Zr2ON2 (P1, triclinic) / DFT-r2SCAN / Zr 4d orbital occupancy per atom: 1.9 / zirconium 4d band centre (filled states only, valence band top at zero): -3.21 eV / O 2p orbital occupancy per atom: 4.9 / oxygen 2p band centre (filled states only, valence band top at zero): -3.98 eV / N 2p orbital occupancy per atom: 4.2 / nitrogen 2p band centre (filled states only, valence band top at zero): -2.11 eV
RbGdSe2 (R-3m, rhombohedral) / r2SCAN+rVV10 shifted to the HSE06 gap / n_⊥c (λ = 589 nm): 2.49 / n_c(589 nm): 2.33
RbTlMgCl6 (P312) / r2SCAN+rVV10 shifted to the HSE06 gap / n_⊥c (λ = 589 nm): 1.80 / n_c(589 nm): 1.75
Sr2Fe2As2N (C2/m, monoclinic) / DFT-r2SCAN / electron effective mass m_n* (density of states): 1.8 m0 / electron effective density of states (Nc) at 300 K: 5.9e+19 cm^-3 / energy of the next same-spin conduction band above the lowest conduction band: 0.24 eV / effective mass of holes: 1.7 m0 / hole density-of-states effective mass: 4.4 m0 / valence band effective density of states N_v at 300 K: 2.3e+20 cm^-3
La2Ni4RhSb3 (P-4m2) / DFT-r2SCAN / formation energy from the elements: -0.6 eV/atom
PtSbS4 (C2/m, monoclinic) / r2SCAN+rVV10 / real dielectric function ε_1(633 nm): 13 / imaginary dielectric function ε_2(633 nm): 4.9
Mg3PdIn (C2/m, monoclinic) / DFT-r2SCAN / Pd 4d orbital occupancy per atom: 9.6 / centre of gravity of the occupied Pd 4d states with respect to the Fermi energy: -3.32 eV / In 5s orbital occupancy per atom: 1.5 / centre of gravity of the occupied In 5s states with respect to the Fermi energy: -5.89 eV / In 5p orbital occupancy per atom: 3.3 / centre of gravity of the occupied In 5p states with respect to the Fermi energy: -2.49 eV
YPd2P2 (I4/mmm, tetragonal) / DFT-r2SCAN / yttrium 4d density of states at the Fermi energy per eV per yttrium atom: 0.30 / palladium 4d density of states at the Fermi energy per eV per palladium atom: 0.18 / phosphorus 3p density of states at the Fermi energy per eV per phosphorus atom: 0.20
CsLi2(OH)3 (P21/m, monoclinic) / DFT-r2SCAN / bulk/shear modulus ratio: 1.76 / longitudinal speed of sound: 3.87 km/s / transverse elastic wave velocity v_t: 2.20 km/s / average sound velocity: 2.45 km/s / θ_Debye: 324 K / glass limit of κ_lat: 0.91 W/(m·K)
Co2MoSi (P4/mmm, tetragonal) / DFT-r2SCAN / DOS at E_F: 0.54 per eV per atom
Dy2Co7B3 (P6/mmm, hexagonal) / DFT-r2SCAN / ρ_calc: 9.31 g/cm3
GaCrTe3 (Pnma, orthorhombic) / r2SCAN+rVV10 / elastic stiffness constant C44: 13.1 GPa / elastic stiffness constant C55: 21.6 GPa / elastic stiffness constant C66: 17.1 GPa
C5H6N2NiO6 (P-1) / r2SCAN+U+rVV10 shifted to the HSE06 gap / long-wavelength limit of the optical refractive index n_∞: 1.71 / high-frequency dielectric constant ε_∞: 2.94 / n(589 nm): 1.74 / birefringence in the long-wavelength limit: 0.345 / birefringence Δn at 589 nm: 0.378 / Abbe number V_d: 32
tetragonal lithium manganese(III) oxide / DFT-HSE06 / calculated energy gap: 3.4 eV
HfV2Mn3 (P4/mmm, tetragonal) / DFT-r2SCAN / net magnetic moment μ: 0.5 μB per atom
Rb2KV2F7 (I4/mmm, tetragonal) / r2SCAN+U / average atomic basin volume of rubidium from Bader analysis: 24.8 Å3 / average atomic basin volume of potassium from Bader analysis: 18.3 Å3 / average atomic basin volume of vanadium from Bader analysis: 10.0 Å3 / average atomic basin volume of fluorine from Bader analysis: 14.6 Å3